Simulation summary

r2SCAN gives In4P3As in Pmm2 a lattice constant a of 4.212 Å, a b lattice parameter of 8.429 Å, a cell length c of 5.951 Å, a crystallographic density D_x of 4.928 g/cc and a mean nearest-neighbour (NN) spacing of 2.568 Å.